HSE06 gives Sr4SnSe5 (R-3m) a calculated band gap of 2.11 eV.
HISS+SOC gives Ge₂As₂S₂Te₃ (R3m, rhombohedral) a calculated band gap of 0.17 eV.
HISS predicts that Sc₃Ni₂Zn (P4/mmm, tetragonal) has a calculated band gap of 0.00 eV.
HSE06 gives ScTiIr₂ (Cmmm, orthorhombic) a calculated band gap of 0.00 eV.
HSE06 gives CaLaAuNi (Amm2, orthorhombic) (in the CaLaIrNi lattice) a calculated band gap of 0.00 eV.
PBEsol predicts that TlNiF₆ (R-3, rhombohedral) has a calculated band gap of 0.00 eV.
r2SCAN+D3(BJ)-ATM+SOC predicts that ordered In₀.₂₅Ga₀.₇₅P₀.₇₅Sb₀.₂₅ (P3m1, trigonal) has a calculated band gap of 0.00 eV.
HSE06 predicts that BiGaF₆ (R-3, rhombohedral) has a calculated band gap of 6.25 eV.
WC predicts that LaBrClI (Pm, monoclinic) (shear strain of +1.12% between the [100] and [010] directions) has a calculated band gap of 2.50 eV.
HSE03+SOC predicts that HfIr₂Ga (I4/mmm, tetragonal) (ε_biax = -0.8% in the (001) plane) has a calculated band gap of 0.00 eV.
HSEsol gives ordered Ge₀.₇Si₀.₃ (R3m, rhombohedral) (ε_biax = +1.6% in the (11-20) plane) a calculated band gap of 0.79 eV.
vdW-DF2 gives SrSnS₃ (Pnma, orthorhombic) a calculated band gap of 0.50 eV.
HSE06 gives ordered AuGe₀.₅Si₀.₅S₂ (Fmm2, orthorhombic) (in the Ag₂GeSiS₄ lattice) a calculated band gap of 1.87 eV.
PBE0 predicts that sodium aurate (NaAuO₂) (Cmcm, orthorhombic) has a calculated band gap of 3.70 eV.
GFN1-xTB (tight binding) gives B₅N₃PAs (Imm2, orthorhombic) (ε_biax = +1.5% in the (100) plane) a calculated band gap of 1.68 eV.
sX-LDA predicts that Cd₂HgTe₃ (P3m1, trigonal) has a calculated band gap of 0.57 eV.